Computed values

Task: estimate the TM result for a neutral Mo vacancy in HfMoO4 (Cmmm) (24-atom cell) (remark: doubtful: the average over energy may be far from the value at the Fermi level itself, and can even change the other way).
Answer: DOS spin polarization near EF 62.70 %

Q: What does DFT-PBEsol give for the (110) surface of Fe4CoPt2Ni (P4mm) (9.4 Å film) (remark: doubtful)?
A: The DOS spin polarization near EF is -56.59 %.

Q: What does DFT-r2SCAN give for cobalt iron germanide (Co2FeGe) (Pm-3m, #221) (remark: doubtful)?
A: The DOS spin polarization near EF is 13.17 %.

Q: What does DFT-r2SCAN give for neutral Hg_{Eu} in Eu-Hg compound EuHg (Pm-3m, #221) (supercell of 32 atoms)?
A: The DOS spin polarization near EF is 69.54 %, the total spin magnetic moment of the cell is 107.7 μB and the maximum spin magnetic moment on a single atom is 6.971 μB.

Task: estimate the DFT-r2SCAN result for Au substituting for Rh in Rh3Co (P63/mmc) (1 in 18).
Answer: DOS spin polarization near EF -15.59 %

Q: What does DFT-PBEsol give for the (001) facet of cobalt chromium selenide (CoCr2Se4) (C2/m, #12) (thickness t = 10.9 Å) (remark: doubtful: the cells may differ in a second way, such as a distortion that only some of them made, so their differences needn't come from the stated change)?
A: The DOS spin polarization near EF is 9.63 % and the maximum spin magnetic moment on a single atom is 2.203 μB.

Task: estimate the vdW-DF-cx result for Fe substituting for Rh in NbRhCo2 (P4/mmm) (1 in 8).
Answer: DOS spin polarization near EF -5.10 %, total spin magnetic moment of the cell 2.893 μB and maximum spin magnetic moment on a single atom 1.626 μB

Task: estimate the DFT-PBEsol result for barium calcium rhodium oxide (Ba3CaRh2O9) (P-3m1, #164).
Answer: DOS spin polarization near EF -16.48 % and maximum spin magnetic moment on a single atom 0.916 μB

Task: estimate the DFT-PBEsol result for NdPtIn (P-62m).
Answer: DOS spin polarization near EF 68.91 % and maximum spin magnetic moment on a single atom 3.240 μB

Task: estimate the vdW-DF-cx result for the Mo-Pt-Ni compound MoPt4Ni3 (C2/m, #12) (remark: doubtful).
Answer: DOS spin polarization near EF -10.92 %

Q: What does DFT-PBEsol give for Cr_{Hf} in AlB2-type HfB2 (1-in-8 replacement)?
A: The DOS spin polarization near EF is 37.88 %.

Q: What does DFT-PBEsol give for the (10-11) facet of Ti-Pd-Cu-Zn compound Ti2PdCu2Zn2 (R-3m, #166) (thickness t = 10.8 Å) (remark: doubtful: the cells may be in different spin or electronic states, so their differences needn't come from the stated change)?
A: The DOS spin polarization near EF is -14.11 %.